{"formula": "MgYbGa4", "sg": "P-6m2", "case": "(11-20) surface, 4.4 Å film", "xc": "r²SCAN", "average nearest-neighbour interatomic distance [angstrom]": 2.698, "distance between the top and bottom atomic planes of the slab [angstrom]": 2.385, "shortest interatomic distance [angstrom]": 2.568}
{"formula": "Mg2Ir2Si", "sg": "C2/m", "case": "Au_{Ir} defect, 1 in 12", "xc": "r²SCAN", "cell parameter a [angstrom]": 8.611, "lattice constant b [angstrom]": 8.636, "unit-cell parameter c [angstrom]": 4.387, "mean distance between the dopant and its 9 nearest neighbours [angstrom]": 2.794, "change in average atomic volume [%]": 0.490}